We ran r2SCAN meta-GGA on an O atom (bonded to 3 Ga at 1.88 to 1.97 Å) in Ga2O3 in the amorphous phase (defect-free, melt-quenched sample 1) (remark: such values missed their lab check; a learned potential made the glass) and found that its oxygen-17 quadrupolar coupling C_Q is 3.58 MHz and its asymmetry parameter η of the electric field gradient tensor is 0.56.
We ran r2SCAN meta-GGA on an O atom (bonded to 2 In, 1 Ga and 1 Zn; 3.53 Å from the defect) at an O vacancy holding one H (charge -1; as H on metal; the missing O was bonded to 2 In and 1 Ga; nearest metals In at 1.4 Å, In at 2.1 Å, Ga at 2.7 Å, Ga at 3.2 Å and Zn at 3.2 Å) in low-density amorphous structure of InGaZnO4 at 5.53 grams per cubic centimetre (remark: such values missed their lab check; a learned potential made the glass; it may ionize in a larger cell; metals trap two of the electrons, and in HSE06 such forms are almost never as stable as charge +1) and found that its oxygen-17 quadrupolar coupling C_Q is -2.96 MHz and its asymmetry parameter η of the electric field gradient tensor is 0.89.
We ran LAK on r²SCAN geometries on an O atom (bonded to 2 Ga and 1 Zn; 3.45 Å from the defect) at an O vacancy (charge 0; the missing O was bonded to 1 Ga and 2 Zn; nearest metals Ga at 1.4 Å, Zn at 1.6 Å, Zn at 2.2 Å, Ga at 3.1 Å and Ga at 3.5 Å) in amorphous gallium-zinc oxide (1:1 Ga:Zn) (remark: such values missed their lab check; a learned potential made the glass; the sign means little, as η is near 1) and found that its oxygen-17 quadrupolar coupling C_Q is 4.61 MHz.
When an O atom (bonded to 1 In and 2 Ga; 2.38 Å from the defect) at an O vacancy holding two H (charge 0; as two H on metals; the missing O was bonded to 2 In and 1 Ga; nearest metals In at 1.8 Å, Ga at 1.8 Å, In at 2.3 Å, Ga at 3.1 Å and Ga at 3.2 Å) in amorphous indium gallium zinc oxide with an atomic ratio of In:Ga:Zn = 1:3:2 is calculated with HSE06 on r²SCAN geometries (remark: such values missed their lab check; a learned potential made the glass), the oxygen-17 quadrupolar coupling C_Q is 5.94 MHz.
When an O atom (bonded to 1 In and 3 Zn at 1.92 to 2.07 Å) in amorphous In-Ga-Zn oxide (In:Ga:Zn = 2:1:2) (defect-free, quenched sample 1) is calculated with r²SCAN with semicore states (remark: such values missed their lab check; a learned potential made the glass; the sign means little, as η is near 1), the oxygen-17 quadrupolar coupling C_Q is -1.51 MHz.